First-principles data

We ran DFT (PBEsol) on a neutral Ti-on-vanadium antisite defect (Ti_V) in Ti2V3Fe (R-3m) (24 atoms/cell) and found that its mean density of states in a window of roughly ±0.4 eV centred on EF is 1.146 states/eV per atom.
When Mg7In (Fm-3m) is calculated with HSE06 hybrid DFT (remark: doubtful), the mean density of states in a window of roughly ±0.4 eV centred on EF is 0.355 states/eV per atom.